Calculated properties

Ba2Mn2As2O (P63/mmc) was studied in HSE06, where its calculated E_g (direct) equals 1.89 eV.